Q: What does r2SCAN give for single-layer SnS-type Si$_{2}$STe with upper Si/S and lower Si/Te atoms (in a form that is relaxed from a start with the two planes slid opposite ways, and the metals close together between the chalcogens, on the polar form's lattice) (remark: not checked against measurements; the gap closes away from the polar form, so it's sensitive to the k-mesh)?
A: The energy relative to the polar form is -539.90 meV per 4-atom cell.

Q: What does r2SCAN give for an O atom (bonded to 2 Ga and 2 Zn; 3.91 Å from the defect) at an O vacancy holding one H (charge -1; as H on metal; the missing O was bonded to 2 In and 2 Ga; nearest metals Ga at 1.8 Å, In at 2.4 Å, Ga at 2.5 Å, In at 3.1 Å and In at 3.3 Å) in amorphous oxide with a metal composition of In:Ga:Zn = 2:3:1 (remark: not checked against measurements; a learned potential made the glass; it may ionize in a larger cell; metals trap two of the electrons, and in HSE06 such forms are almost never as stable as charge +1; without the cell's charged background, about 0.2 eV higher per unit of positive charge; with the core hole its sign may differ)?
A: The initial-state O 1s binding-energy shift (relative to its element's mean in the defect-free film) is 0.69 eV and the initial-state O 1s binding-energy shift (relative to the same atom without the defect) is 0.05 eV.